r²SCAN ΔSCF on r²SCAN+rVV10 geometries gives a surface Ru atom (bonded to 9 Ru, and to Hf of the adsorbate; level with the adsorbate-free surface's top heavy atom) beside intact adsorbed HfCl4 on clean Ru(0001) surface (adsorbed at a surface density of 0.99 × 10¹⁴ per cm²) (remark: its lab check passed, but had no case like this) a Ru 3d5/2 BE (vs. EF, one-point calibration to experiment) of 279.53 eV, a binding energy offset of the ruthenium 3d5/2 photoemission peak from the substrate's own peak of -0.46 eV, an initial-state contribution to the Ru 3d5/2 core-level shift relative to the substrate peak of -0.53 eV and a Ru 3d5/2 XPS shift due to final-state effects, measured from the substrate's own peak of 0.07 eV.